Computed values

crystal & space group & method & result \\
\hline
PbBi2Te2Se2 & P2/m & GFN1-xTB (tight binding) & shear modulus (VRH average) 23.31 GPa; Hill-averaged Young's modulus 61.37 GPa; frequency of the highest optical mode at Γ in the computed cell 205.4 cm⁻¹; energy relative to the composition-weighted average of PbBi2Te4 and PbBi2Se4 in their R-3m forms 13.14 meV atom⁻¹; Hill-averaged Poisson ratio 0.316 \\
BaSrBi4O8 & Cm & MACE-MPA-0+D3(BJ) (machine-learned potential) & shear modulus (VRH average) 15.28 GPa; Hill-averaged Young's modulus 37.65 GPa; frequency of the highest optical mode at Γ in the computed cell 647.9 cm⁻¹; energy relative to the composition-weighted average of SrBi2O4 and BaBi2O4 in their C2/m forms 4.004 meV atom⁻¹; Hill-averaged Poisson ratio 0.232 \\
Rb2LiRhH6 & P-3m1 & PET-OMat-S (machine-learned potential) & shear modulus (VRH average) 9.15 GPa; Hill-averaged Young's modulus 22.62 GPa; elastic stiffness coefficient c11 33.01 GPa; elastic stiffness coefficient c12 9.94 GPa; elastic stiffness coefficient c13 -4.22 GPa; elastic stiffness coefficient c33 60.19 GPa \\
SrMgO2 & P3_121 & SevenNet-0 (machine-learned potential) & shear modulus (VRH average) 36.85 GPa; Hill-averaged Young's modulus 96.24 GPa; elastic stiffness coefficient c11 138.0 GPa; elastic stiffness coefficient c12 68.13 GPa; elastic stiffness coefficient c13 51.80 GPa; elastic stiffness coefficient c33 126.7 GPa \\